crystal  symmetry  functional  reflectivity for light of wavelength 450 nm [%]  reflectivity for light of wavelength 550 nm [%]  reflectivity for light of wavelength 633 nm [%]  reflectivity for light of wavelength 650 nm [%]
Pd9Cu2Sb  P4/mmm  r2SCAN  60  63  66  67
NbV3W4  P4/mmm  r2SCAN  57  56  58  58
NbMnCoIr  Pmmm  r2SCAN  57  52  52  52
SrNi2Ga2  P4/nmm  r2SCAN  53  62  65  66
YbNi4Tl  F-43m  r2SCAN  40  56  66  66
MgIr3Ga2  P4/mmm  r2SCAN  45  46  47  48
Zr2PdZn  P4/mmm  r2SCAN  43  52  56  56
La2IrGa7  P-4m2  r2SCAN  55  63  65  64